When ScInGa2O6 (R3) is calculated with GGA-PBEsol (remark: doubtful), the hole mass (harmonic mean over directions) is 1.849 m_e.
We ran SevenNet-0 (machine-learned potential) on Zr4InAlC2 (No. 187) (remark: without LO-TO splitting) and found that its highest zone-center phonon frequency is 489 cm⁻¹.
When SnSi2GeO8 (No. 5) is calculated with GGA-PBEsol (remark: without LO-TO splitting), the highest zone-center phonon frequency is 1070 cm⁻¹.
When ScCu2InO4 (No. 164) is calculated with GW (G0W0@PBE), the calculated band gap is 1.62 eV.